[r²SCAN+rVV10] K4HfWP4 (space group I222): theoretical density = 3.63 g cm⁻³, crystal binding energy relative to isolated atoms = 3.89 eV per atom
[r2SCAN] AlNaSn (space group P4/nmm): theoretical density = 3.70 g cm⁻³, formation energy with respect to competing phases = -4 meV/atom, crystal binding energy relative to isolated atoms = 2.82 eV per atom, total DOS at the Fermi energy = 0.21 per eV per atom
[PBEsol] In4SrYb (space group P-6m2): phonon-limited resistivity along the most conductive direction at 300 K = 19.79 μΩ-cm, ratio of the resistivity along the least conductive direction to that along the most conductive = 2.64, phonon contribution to the electrical resistivity at 77 K (Ziman formula) = 5.20 μΩ-cm, temperature coefficient of resistivity (TCR) due to electron-phonon scattering at 300 K = 0.34 % per K
[r2SCAN] Cd2Mg4TeY2 (space group I4/mmm) (remark: the magnetic order is undecided): net magnetic moment μ = 0.15 μB/atom
[HSE06] O2Th (space group Fm-3m): computed E_g (direct) = 6.23 eV, theoretical density = 10.09 g cm⁻³, formation energy with respect to competing phases = -356 meV/atom [observed: optical gap = 6.0 eV (approximate value), density = 10.05 g/cm³ (fluorite, ceramic, 298 K)]
[r2SCAN] UNi3B2 (space group P6/mmm) (remark: the magnetic order is undecided): net magnetic moment μ = 0.50 μB/atom
[r2SCAN] BaCu2As2 (space group P4/nmm): computed band-gap energy = 0.00 eV
[HSE06] Pb2Al2O5 (space group C2/c): computed band-gap energy = 4.07 eV